Computed values

With GGA-PBEsol, we obtain for tetragonal YAlO2S (P4mm) a C33 of 177.3 GPa, a C44 of 47.82 GPa, a Poisson's ratio (Hill) of 0.269, a polycrystalline longitudinal sound velocity of 7.229 km/s, a transverse acoustic velocity vT in polycrystalline form of 4.065 km/s and a Debye temperature (elastic) of 553.6 K.
Calculations on trigonal Rh2In2Sn (P-3m1) with HSE yield a C33 of 230.7 GPa, a C44 of 57.74 GPa, a Poisson's ratio (Hill) of 0.317, a polycrystalline longitudinal sound velocity of 4.697 km/s, a transverse acoustic velocity vT in polycrystalline form of 2.434 km/s and a Debye temperature (elastic) of 304.1 K.
With GGA-PBEsol, we obtain for tetragonal Zr6WPt (I4/mmm) a C33 of 148.6 GPa, a C44 of 56.29 GPa, a Poisson's ratio (Hill) of 0.331, a polycrystalline longitudinal sound velocity of 4.393 km/s, a transverse acoustic velocity vT in polycrystalline form of 2.207 km/s and a Debye temperature (elastic) of 271.6 K.
With GGA-PBEsol, we obtain for hexagonal SrPt2Cu3 (P6/mmm) a C33 of 265.4 GPa, a C44 of 61.34 GPa, a ħω_p (directional average) of 5.066 eV, a Drude ħω_p (ab-plane component) of 4.741 eV, an intraband plasma frequency ωp (E ∥ c) of 5.661 eV and a direction-averaged ρλ of 13.63 10⁻¹⁶ Ω m².
Calculations on trigonal TaNbSSe3 (P3m1) with HSE06+D3(BJ) yield a C33 of 83.73 GPa, a C44 of 10.76 GPa and a Poisson's ratio (Hill) of 0.284.
With vdW-DF2, we obtain for TlMgGaCl6 (P312) a C33 of 19.88 GPa, a C44 of 9.60 GPa, a Poisson's ratio (Hill) of 0.324, a polycrystalline longitudinal sound velocity of 3.209 km/s, a transverse acoustic velocity vT in polycrystalline form of 1.638 km/s and a Debye temperature (elastic) of 177.9 K.
With GGA-PBEsol, we obtain for hexagonal Nb4InC2O (P-6m2) a C33 of 322.2 GPa, a C44 of 76.12 GPa, a Poisson's ratio (Hill) of 0.302, a polycrystalline longitudinal sound velocity of 6.261 km/s, a transverse acoustic velocity vT in polycrystalline form of 3.333 km/s and a Debye temperature (elastic) of 466.7 K.
With HSE, we obtain for tetragonal Rb2CdF2Br2 (I4/mmm) a C33 of 24.21 GPa, a C44 of 5.09 GPa, a Poisson's ratio (Hill) of 0.275, a polycrystalline longitudinal sound velocity of 2.758 km/s, a transverse acoustic velocity vT in polycrystalline form of 1.536 km/s and a Debye temperature (elastic) of 171.0 K.
With GGA-PBEsol, we obtain for tetragonal AgCd2AlS4 (I-42m) a C33 of 79.17 GPa, a C44 of 26.64 GPa, a Poisson's ratio (Hill) of 0.368, a polycrystalline longitudinal sound velocity of 4.551 km/s, a transverse acoustic velocity vT in polycrystalline form of 2.079 km/s and a Debye temperature (elastic) of 246.6 K.
With GGA-PBEsol, we obtain for hexagonal InScO3 (P63/mmc) a C33 of 252.3 GPa, a C44 of 63.65 GPa, a Poisson's ratio (Hill) of 0.336, a polycrystalline longitudinal sound velocity of 6.756 km/s, a transverse acoustic velocity vT in polycrystalline form of 3.357 km/s and a Debye temperature (elastic) of 479.8 K.
With GGA-PBEsol, we obtain for Hf2MoAl3 (R-3m) a C33 of 269.4 GPa, a C44 of 103.0 GPa, a ħω_p (directional average) of 3.624 eV, a Drude ħω_p (ab-plane component) of 3.031 eV, an intraband plasma frequency ωp (E ∥ c) of 4.585 eV and a direction-averaged ρλ of 14.45 10⁻¹⁶ Ω m².
Calculations on tetragonal CoAgSn4 (P4/mmm) with GGA-PBEsol yield a C33 of 102.3 GPa, a C44 of 20.22 GPa, a Poisson's ratio (Hill) of 0.369, a polycrystalline longitudinal sound velocity of 3.679 km/s, a transverse acoustic velocity vT in polycrystalline form of 1.678 km/s and a Debye temperature (elastic) of 201.3 K.
Calculations on tetragonal SrCuAsF (P4/nmm) with HSEsol yield a C33 of 82.37 GPa, a C44 of 44.32 GPa, a Poisson's ratio (Hill) of 0.272, a polycrystalline longitudinal sound velocity of 4.541 km/s, a transverse acoustic velocity vT in polycrystalline form of 2.543 km/s and a Debye temperature (elastic) of 323.7 K.
With rVV10, we obtain for rhombohedral Hf5C (R-3m) a C33 of 228.7 GPa, a C44 of 39.01 GPa, a Poisson's ratio (Hill) of 0.291, a polycrystalline longitudinal sound velocity of 3.949 km/s, a transverse acoustic velocity vT in polycrystalline form of 2.146 km/s and a Debye temperature (elastic) of 263.6 K.
With GGA-PBEsol, we obtain for tetragonal SrLi2O2 (I41/amd) a C33 of 178.1 GPa, a C44 of 40.17 GPa, a Poisson's ratio (Hill) of 0.263, a polycrystalline longitudinal sound velocity of 6.155 km/s, a transverse acoustic velocity vT in polycrystalline form of 3.491 km/s and a Debye temperature (elastic) of 486.1 K.
Calculations on rhombohedral Ba2CuO2F (R-3m) with GGA-PBEsol yield a C33 of 50.41 GPa, a C44 of 13.29 GPa, a Poisson's ratio (Hill) of 0.377, a polycrystalline longitudinal sound velocity of 3.640 km/s, a transverse acoustic velocity vT in polycrystalline form of 1.620 km/s and a Debye temperature (elastic) of 197.1 K.
Calculations on HfTa3Cr8 (P-4m2) with HSE yield a C33 of 334.3 GPa, a C44 of 104.3 GPa, a Poisson's ratio (Hill) of 0.356, a polycrystalline longitudinal sound velocity of 5.674 km/s, a transverse acoustic velocity vT in polycrystalline form of 2.683 km/s and a Debye temperature (elastic) of 375.6 K.
With GGA-PBEsol, we obtain for trigonal NaTl2GaF6 (P-3m1) a C33 of 44.08 GPa, a C44 of 5.09 GPa, a Poisson's ratio (Hill) of 0.229, a polycrystalline longitudinal sound velocity of 2.016 km/s, a transverse acoustic velocity vT in polycrystalline form of 1.194 km/s and a Debye temperature (elastic) of 149.4 K.
With GGA-PBEsol, we obtain for tetragonal LaRhGe (P4/nmm) a C33 of 83.82 GPa, a C44 of 24.37 GPa, a ħω_p (directional average) of 2.446 eV, a Drude ħω_p (ab-plane component) of 2.411 eV, an intraband plasma frequency ωp (E ∥ c) of 2.515 eV and a direction-averaged ρλ of 25.78 10⁻¹⁶ Ω m².
With GGA-PBEsol, we obtain for rhombohedral SrBi2HfO6 (R3) a C33 of 100.6 GPa, a C44 of 29.96 GPa, a Poisson's ratio (Hill) of 0.406, a polycrystalline longitudinal sound velocity of 3.705 km/s, a transverse acoustic velocity vT in polycrystalline form of 1.474 km/s and a Debye temperature (elastic) of 199.7 K.
With GGA-PBEsol, we obtain for rhombohedral Cd2Zn3Se2Te3 (R3m) a C33 of 91.99 GPa, a C44 of 15.99 GPa, a Poisson's ratio (Hill) of 0.329, a polycrystalline longitudinal sound velocity of 3.640 km/s, a transverse acoustic velocity vT in polycrystalline form of 1.839 km/s and a Debye temperature (elastic) of 202.2 K.
With SG4, we obtain for tetragonal RbNaMg2As2 (P4mm) a C33 of 23.81 GPa, a C44 of 9.38 GPa, a Poisson's ratio (Hill) of 0.240, a polycrystalline longitudinal sound velocity of 3.654 km/s, a transverse acoustic velocity vT in polycrystalline form of 2.136 km/s and a Debye temperature (elastic) of 236.7 K.
With GGA-PBEsol, we obtain for CuAu2AsTe4 (I-42m) a C33 of 70.37 GPa, a C44 of 20.53 GPa, a Poisson's ratio (Hill) of 0.399, a polycrystalline longitudinal sound velocity of 3.212 km/s, a transverse acoustic velocity vT in polycrystalline form of 1.316 km/s and a Debye temperature (elastic) of 144.9 K.
Calculations on Zr2MoC2N (P-3m1) with GGA-PBEsol yield a C33 of 485.9 GPa, a C44 of 213.4 GPa, a ħω_p (directional average) of 4.027 eV, a Drude ħω_p (ab-plane component) of 4.155 eV, an intraband plasma frequency ωp (E ∥ c) of 3.758 eV and a direction-averaged ρλ of 14.07 10⁻¹⁶ Ω m².
With GGA-PBEsol, we obtain for LaCoAl6 (P4/mmm) a C33 of 162.4 GPa, a C44 of 55.77 GPa, a Poisson's ratio (Hill) of 0.250, a polycrystalline longitudinal sound velocity of 6.345 km/s, a transverse acoustic velocity vT in polycrystalline form of 3.665 km/s and a Debye temperature (elastic) of 460.2 K.
Calculations on KVCl6 (R-3) with LDA yield a C33 of 48.28 GPa, a C44 of 14.41 GPa, a Poisson's ratio (Hill) of 0.326, a polycrystalline longitudinal sound velocity of 3.732 km/s, a transverse acoustic velocity vT in polycrystalline form of 1.895 km/s and a Debye temperature (elastic) of 226.1 K.
With r²SCAN, we obtain for Ba2CaBi2 (P-3m1) a C33 of 41.77 GPa, a C44 of 14.61 GPa, a frequency of the highest optical mode at Γ in the computed cell of 125.8 cm^-1, an E_mix (ref. Ba3Bi2 and Ca3Bi2, both P-3m1) of 71.9 meV/atom, a Poisson's ratio (Hill) of 0.360 and a polycrystalline longitudinal sound velocity of 2.571 km/s.
Calculations on hexagonal Zr4GaSnC2 (P-6m2) with GGA-PBEsol yield a C33 of 247.2 GPa, a C44 of 97.80 GPa, a Poisson's ratio (Hill) of 0.223, a polycrystalline longitudinal sound velocity of 6.169 km/s, a transverse acoustic velocity vT in polycrystalline form of 3.685 km/s and a Debye temperature (elastic) of 471.4 K.
Calculations on Ge11C (P3m1) with GGA-PBEsol yield a C33 of 183.3 GPa, a C44 of 40.57 GPa, a Poisson's ratio (Hill) of 0.243, a hardness (Vickers, empirical estimate) of 6.994 GPa, a polycrystalline longitudinal sound velocity of 5.051 km/s and a transverse acoustic velocity vT in polycrystalline form of 2.941 km/s.
Calculations on tetragonal YRu2In2C (P4/mmm) with HSE yield a C33 of 186.6 GPa, a C44 of 71.28 GPa, a Poisson's ratio (Hill) of 0.258, a polycrystalline longitudinal sound velocity of 5.574 km/s, a transverse acoustic velocity vT in polycrystalline form of 3.186 km/s and a Debye temperature (elastic) of 406.3 K.
With GGA-PBEsol, we obtain for hexagonal Lu2CN2O2 (P63/mmc) a C33 of 268.1 GPa, a C44 of 11.24 GPa and a Poisson's ratio (Hill) of 0.398.
Calculations on hexagonal HfZrCS (P-6m2) with GGA-PBEsol yield a C33 of 344.4 GPa, a C44 of 159.1 GPa, a Poisson's ratio (Hill) of 0.215, a polycrystalline longitudinal sound velocity of 6.380 km/s, a transverse acoustic velocity vT in polycrystalline form of 3.843 km/s and a Debye temperature (elastic) of 515.9 K.